Within ωB97X-D3(BJ), the gas-phase abstraction MoHCp(CO)3 + CH3 → MoCp(CO)3 + CH4 is found to have a Hirshfeld charge on the Mo in the first product of 0.32 e, a C-H distance (new bond in the second product) of 1.10 Å, a C-H Mayer bond order (new bond in the second product) of 1.00 and a Hirshfeld charge on the C in the second product of -0.17 e.